DFT results

Formula & Symmetry & Case & Theory & Remark & Result \\
\hline
decomposition of chemisorbed or physisorbed SiFI to surface-bound SiI and F on Co/Si-terminated CoSi(100) & - & - & RPBE//rev-vdW-DF2 & - & activation barrier from the adsorbed reactant 0.79 eV \\
CH3CH(CH2)CH3 transfer from adsorbed Ta(CH3CH(CH2)CH3)I4 to the Al-terminated Al3Ta(110) surface to leave adsorbed TaI4 & - & - & optB88-vdW//rev-vdW-DF2 & this method puts whole depositions too far uphill & reaction energy (each species adsorbed separately) -1.12 eV \\
InGaZnO4 with an amorphous structure & - & O atom (neighbours Zn at 1.94 Å (which has 3 O), Zn at 1.98 Å (4 O), Zn at 2.01 Å (3 O), Zn at 2.04 Å (5 O); 2.34 Å from the defect) at an O vacancy (charge +1; the missing O was bonded to 1 In, 1 Ga and 2 Zn; nearest metals Zn at 1.6 Å, Ga at 1.9 Å, Zn at 2.3 Å, In at 3.0 Å and Ga at 3.2 Å) & HSE06 on r2SCAN geometries & a learned potential made the glass; the structure isn't a minimum in HSE06; this form is never the stable one in HSE06 & net s spin on the atom (in its PAW sphere) 0.008 electrons; net p spin on the atom (in its PAW sphere) 0.041 electrons \\
Li in place of Al at the 180° domain wall on (10-10) in wurtzite AlN & - & the zigzag inversion boundary IDB*, charge -2, one defect per 93 Å² of wall, wall moving held flat & LDA on r2SCAN+rVV10 geometries & not checked against measurements & barrier for the same area of wall without the defect 2.976 eV \\
nickel disilicide (NiSi2) & - & (331)-oriented surface, fluorite structure, unreconstructed, terrace ending in a whole Si-Ni-Si layer, vicinal to (111), second lowest-energy edge termination in PBEsol at midway chemical potentials, whose least coordinated atom is Ni with 4 neighbours, with 1 fewer Si atom per period than the crystal and its terraces would have & DFT-PBEsol & not checked against measurements & surface energy (chemical potentials midway between the pure elements' limits) 1.6 J/m2 \\
ZrO2:(La,Ta) in the polar Pca2₁ phase, on 3.12% and 3.12% of cation sites respectively & - & stress-free, one quasi-random Zr30LaTaO64 cell, lowest unconstrained path found for polarization reversal in 32 formula units & HSE06 on r2SCAN+rVV10 geometries & not checked against measurements & switching barrier 31.7 meV per formula unit \\
gaseous SeCl(OiPr) & - & name: chloro(isopropoxo)selenium & binary-encounter-Bethe (BEB) theory on Hartree-Fock orbitals with an ωB97M-V threshold & not checked against measurements & total electron-impact ionization cross section at 70 eV 15.8 Å²; total electron-impact ionization cross section at 100 eV 15.5 Å²; total electron-impact ionization cross section at 200 eV 12.2 Å²; total electron-impact ionization cross section at 500 eV 7.16 Å²; total electron-impact ionization cross section at 1000 eV 4.33 Å² \\
Rh(CH2CHCH2)(ads) → Rh(CH2CHCH)(ads) + H(ads) on Si-terminated RhSi(011) (MnP type, axes b < a < c) & - & - & r2SCAN+rVV10//rev-vdW-DF2 & this method puts whole depositions too far uphill & reaction energy (each species adsorbed separately) 0.60 eV \\
monoclinic zirconia & P21/c, no. 14 & V_Zr, charge -4, no free-carrier scattering, 1e20 defects/cm³, axes a < b < c & HSE06 (partly with r2SCAN force constants) + T-matrix and Boltzmann transport & the same calculation in r2SCAN missed its lab check on dopants that give free carriers; the defect's scattering is probably a little low; the change in the bonds probably reaches beyond the atoms calculated; the host's anharmonic force constants fit less well than usual; a lower structure may have been missed; this charge state may not be the stable one & lattice thermal conductivity at 300 K (along a) 6.88 W/(m K); lattice thermal conductivity at 300 K (along b) 8.26 W/(m K); lattice thermal conductivity at 300 K (perpendicular to a and b) 6.19 W/(m K) \\
gaseous TiF(OH)3 & - & name: fluorotrihydroxotitanium & ωB97X-D3(BJ) & - & Ti-F distance 1.775 Å; Ti-O distance (center to ligand) 1.792 Å; smallest F-Ti-O angle 109 degrees; largest F-Ti-O angle 110 degrees; O-Ti-O angle 109 degrees \\
tantalum nitride (TaN) & P-6m2, no. 187 & WC-type structure, under a constant hydrostatic pressure of 4 GPa, in tension along [2-1-10], other stresses relaxed, stress and strain counted from the hydrostatic state & DFT-PBEsol & - & true tensile stress (at 1% tensile strain) 5.80 GPa; true tensile stress (at 2.5% tensile strain) 14.1 GPa; true tensile stress (at 5% tensile strain) 26.6 GPa; true tensile stress (at 7.5% tensile strain) 37.0 GPa; true tensile stress (at 10% tensile strain) 45.7 GPa; true tensile stress (at 12.5% tensile strain) 52.7 GPa \\
the gas-phase reaction HfCl3(NiPr2) → HfCl3 + NiPr2 & - & - & a collision-limit estimate on PBE0-D3(BJ) & not checked against measurements & log10 of an upper bound on the high-pressure rate constant in s⁻¹ (200 °C) -23.6; log10 of an upper bound on the high-pressure rate constant in s⁻¹ (300 °C) -16.0; log10 of an upper bound on the high-pressure rate constant in s⁻¹ (400 °C) -10.7 \\
gas-phase reaction POCl3 + NH3 → POCl2(NH2) + HCl & - & - & ωB97M-V//PBE0-D3(BJ) in PySCF & not checked against measurements; the barrier from the reactants' complex may be much higher & activation enthalpy at 298 K (one step, from separated reactants) 99.4 kJ/mol \\
clean NiSi(010) (Pnma setting, b the shortest axis) & - & O atom (bonded to H and C, and to Si of the surface) of intact adsorbed iPrOH, coverage 0.89 per nm² & r2SCAN+rVV10 & the thin slab distorts; the surface is metastable, as it has a lower form & bond length O-H 1.00 Å; bond length O-C 1.50 Å; bond length O-Si (to the surface) 1.85 Å; height above the adsorbate-free surface's top heavy atom 1.6 Å \\
gas-phase dissociative electron attachment e⁻ + GeF4(NCMe) → GeF4⁻ + MeCN & - & NCMe: acetonitrile & ωB97M-V//ωB97X-D3(BJ) & not checked against measurements & thermochemical threshold energy at 0 K -1.17 eV \\
gas-phase reaction Ni(tfac)2 → Ni(tfac) + tfac & - & tfac: trifluoroacetylacetonato & ωB97M-V//PBE0-D3(BJ) & not checked against measurements; spin-contaminated; a ground state's spin is unsure & bond dissociation enthalpy at 298 K 365.6 kJ/mol; Gibbs energy of reaction at 298 K and 1 bar 296 kJ/mol; Gibbs energy of reaction at 500 K and 1 bar 246 kJ/mol; Gibbs energy of reaction at 700 K and 1 bar 196 kJ/mol \\
adsorbed layer of N(CH3)2 on Si-terminated NbSi2(10-12) & - & 1.53 nm² cell & rev-vdW-DF2 & the surface itself rearranges; a forced packing, past saturation; may be far too high, as forms that rebuild the surface were set aside & work function (7.8 per nm²) 3.27 eV; mean Bader charge per adsorbate (7.8 per nm²) -0.70 e \\
N-for-O substitution in amorphous In-Ga oxide with 2 In to every 1 Ga & - & at an O site originally bonded to Ga at 1.87 Å, Ga at 1.92 Å, In at 2.24 Å & DD-PBE0 & a learned potential made the glass; not checked against measurements, and a related check on crystals missed; a single hole may be bound too weakly; one site in one model; may include the glass's own relaxation & transition level below conduction band (+1/0) 0.00 eV; transition level below conduction band (0/-1) 1.18 eV; transition level above valence band (+1/0) 3.21 eV; transition level above valence band (0/-1) 2.03 eV \\
CaAu & Cmcm, no. 63 & r2SCAN structure, axes a < c < b & r2SCAN + Boltzmann transport with a constant mean free path & not checked against measurements & transverse orbital magnetoresistance Δρ/ρ (averaged over three axes, with field times mean free path at 100 T nm) 1.1 %; transverse orbital magnetoresistance Δρ/ρ (averaged over three axes, with field times mean free path at 1000 T nm) 35 %; longitudinal orbital magnetoresistance Δρ/ρ (averaged over three axes, with field times mean free path at 100 T nm) 0.49 %; longitudinal orbital magnetoresistance Δρ/ρ (averaged over three axes, with field times mean free path at 1000 T nm) 14 % \\
Cu substituting for Sc at the Σ5 (310)[001] symmetric tilt grain boundary in L12 Al3Sc & - & 1.89 solute atoms per nm² & LAK + Landauer transport & the same calculation in r2SCAN missed its lab check on pure metals' clean boundaries; may not be converged & specific resistance added to the clean boundary's 0.7 fΩ m²; specific resistance 2.51 fΩ m²; mean electron reflection probability 59.1 %; Landauer conductance per area 0.2357 ×10¹⁵ S/m² \\
a free-standing (001) film of 6 cation layers cut from polar orthorhombic (Pca21) HfO2 & - & polar axis c, 1×2 cell, with 1 × (OH⁻ added on the positive face and H⁺ added on the negative face) per 52 Å² cell & r2SCAN+rVV10 & not checked against measurements & effective coordination number in cation layer 1 (counted from the polarization's positive face) 5.2; effective coordination number in cation layer 2 (counted from the polarization's positive face) 6.7; effective coordination number in cation layer 3 (counted from the polarization's positive face) 6.4; effective coordination number in cation layer 4 (counted from the polarization's positive face) 6.5; effective coordination number in cation layer 5 (counted from the polarization's positive face) 6.5; effective coordination number in cation layer 6 (counted from the polarization's positive face) 5.3 \\
the Σ93 (825)[11-2] symmetric tilt grain boundary in fcc Rh & - & - & DFT-r2SCAN & not checked against measurements & work of separation 3.88 J/m² \\
boron carbide (B4C) & Cm, no. 8 & Cr_i defect & DD-RSH-CAM & a lower state may be missing; less sure for a partly filled d or f shell; this method missed its lab check & transition level above valence band (+2/+1) 1.34 eV; transition level below conduction band (+2/+1) 2.68 eV; transition level above valence band (+1/-1) 2.73 eV; transition level below conduction band (+1/-1) 1.28 eV \\
wurtzite aluminum nitride & - & V_N–H_i pair, charge +2, atom: N with 5 Al at 1.92 to 2.32 Å, 4.8 Å from the defect & HSE06 ΔSCF on r2SCAN geometries & such values missed their lab check; the H fills the vacancy & core-level N 1s binding-energy shift (relative to the perfect crystal) 1.32 eV \\
aqueous acid–base equilibrium [Zr(C2H4NO2)(OH)3(H2O)] ⇌ H⁺ + [Zr(C2H4NO2)(OH)4]⁻ & - & ligand, in any protonation state: glycinate & PBE0-D3(BJ)/SMD//B3LYP-D4 with 12 explicit outer waters & the same calculation in ωB97M-V/SMD missed its lab check; the method's mean absolute error on like measurements is 2.2 log units & pKa at 25 °C 7.0 \\
boron nitride (BN) & P63mc, no. 186 & IDB* configuration of the (11-20) inversion domain boundary, repeated every 30 Å & HSE06 on r2SCAN geometries & not checked against measurements & computed band gap without the fault 6.521 eV \\
dissociation of rearranged HfH3Cl⁺ into HfH3 and Cl⁺ in the gas phase & - & - & ωB97M-V//ωB97X-D3(BJ) & not checked against measurements & dissociation energy at 0 K 9.54 eV \\
CH3CH(CH3)NCCH2 adsorbed on Si-terminated CoSi2(111) & - & - & r2SCAN+rVV10//rev-vdW-DF2 & the same calculation in rev-vdW-DF2 missed its lab check & adsorption energy (negative if bound) -2.84 eV; formation energy (against CH4(g), NH3(g) and H2(g)) 4.06 eV \\
alpha-quartz SiO2 & P3221 & Hf on Si's site next to interstitial O, charge -1, spin 1/2, about C1 symmetry, nucleus: O with 1 Si at 1.79 Å, 1 Hf at 2.04 Å and 1 O at 2.05 Å, part of the defect and with the most spin & PBEsol on HSE06 geometries & - & isotropic ¹⁷O hyperfine coupling a -17.3 MHz; axial ¹⁷O hyperfine coupling b (A∥ = a + 2b) -85.8 MHz; quadrupole coupling eQVzz/h of ¹⁷O -7.21 MHz; net spin on the atom (in its Voronoi cell) 0.533 electrons \\
O-loss channel forming NCl⁻ in DEA to gaseous ClNO & - & - & CCSD(T)//ωB97X-D3(BJ) & not checked against measurements & thermochemical threshold energy at 0 K 4.60 eV \\
gaseous ScF2⁺ & - & singlet, cation of: scandium difluoride & ωB97X-D3(BJ) & - & zero-point energy 0.111 eV \\
ScCl3(CO) → ScCl3 + CO (gas phase) & - & - & r2SCAN-D4//ωB97X-D3(BJ) & not checked against measurements & bond dissociation energy at 0 K 0.71 eV \\